{"formula": "MnSiF6", "sg": "R-3, #148", "xc": "r2SCAN+U", "Mn root mean square displacement (1D RMSD) at 298 K [Å]": 0.096, "Si root mean square displacement (1D RMSD) at 298 K [Å]": 0.085, "F root mean square displacement (1D RMSD) at 298 K [Å]": 0.120}